1. Ca₂LaInS₄ [P2/m], (001) in-plane biaxial strain of +2.4%, no out-of-plane cell relaxation: DFT-HSE06 calculated band gap 0.7 eV
2. Ga₂Al₆P₆BiSb [Cm]: TM calculated band gap 0.0 eV
3. NaSbO₃ [Cmcm], +2% uniaxial deformation along [010]: HSE06@PBE calculated band gap 2.4 eV [experiment: unstrained NaSbO3 (ilmenite, R-3): band gap 3.6 eV]
4. Hf5Mn4Cu [P4/mmm], -2.4% uniaxial strain along [110]: DFT-HSE06 calculated band gap 0.0 eV
5. ordered Si₀.₅Ge₀.₅ [P3m1]: evGW@r2SCAN calculated band gap 1.1 eV [experiment: Si0.5Ge0.5 (alloy, amorphous): optical gap 1.43 eV (film, hydrogenated a-Si,Ge:H, about 50 at.% Ge, magnetron sputtered, Tauc plot)]
6. CoRh6Ni [I4/mmm]: PBEsol+DMFT calculated band gap 0.0 eV
7. Hg3ZnSTe3 [R3m]: evGW@r2SCAN calculated band gap 0.4 eV
8. Pb3CdS2Se2 [R3m], -2.25% biaxial strain in the (11-20) plane: evGW0@r2SCAN calculated band gap 0.9 eV
9. Sc2OsPd [P4/mmm]: HSEsol calculated band gap 0.0 eV
10. BaCaAl₄Se₄Te₄ [C222]: GW (G0W0 from HSE06) calculated band gap 3.5 eV
11. ScAg5 [C2/m], -1% biaxial strain in the (010) plane: HSEsol calculated band gap 0.0 eV
12. C₅H₁₀CdN₄O₄S₂ [P2₁2₁2₁], pressure: 2 GPa: rVV10 calculated band gap 3.7 eV
13. Mg₂CdZnS₄ [P3m1]: LAK calculated band gap 2.8 eV
14. Pt₂Si₃ [P3̄m1]: PBEsol+SOC calculated band gap 0.0 eV
15. BaVMnP₂ [I4̄m2], -0.75% (001) biaxial strain: DFT-HSE06 (remark: doubtful) calculated band gap 0.0 eV
16. chalcopyrite CdSiAs₂ [I4̄2d]: revM06 calculated band gap 2.8 eV [experiment: band gap 1.52 eV]
17. Pt₄GeTe₅ [R3̄m], -1.2% (112̄0) biaxial strain: DFT-HSE06 calculated band gap 0.0 eV
18. RbNaCuP [P21/m]: WC calculated band gap 0.8 eV
19. CoPt₄Ge₃ [I4/mmm], constrained to the CoPt₄Cu₃ lattice: DFT-r2SCAN calculated band gap 0.0 eV
20. Li2CsICl2 [I-42m]: DD-PBE0 calculated band gap 7.1 eV
21. Mn2GeSe4 [I-42m]: DFT-PBEsol calculated band gap 0.7 eV
22. Cr₃NbTi₂N₆ [P3m1]: DFT-HSE06 (remark: doubtful) calculated band gap 0.0 eV
23. A15 Zr₃Au [Pm3̄n]: OFR2 calculated band gap 0.0 eV [experiment: band gap 0 eV (a metal, no gap)]
24. GeH₃Br [Cmc2₁]: rVV10 calculated band gap 3.5 eV